AsBiCd2S6 [P-31m], 33% unlike-species pairs, P-31m ordering / PET-MAD-S 1.6 (machine-learned potential) / E_rel (reference: P-31m ordering, 67% unlike pairs) 17.18 meV per atom